| formula | symmetry | system | functional | remark | highest Γ-point phonon frequency [cm^-1] |
|---|---|---|---|---|---|
| VPtGe | P2₁/m, No. 11 | +1.5% biaxial strain in the (100) plane | PET-OMat-S (machine-learned potential) | without LO-TO splitting | 278 |
| Sc₄AsSe₃ | Cmmm, No. 65 | +3% biaxial strain in the (001) plane, other dimensions held | HSE06 | without LO-TO splitting | 255 |